Simulation summary

Compound & Case & Functional & Remark & Nearest nonbonded approach of adsorbate N to surface Cl [Å] \\
\hline
atomic N adsorbed on α-cristobalite SiO2(101) with 4.9 Cl per nm² & coverage 0.61 per nm² & r2SCAN+rVV10 & at best metastable, as a reacted form is lower in r2SCAN+rVV10 & 3.32 \\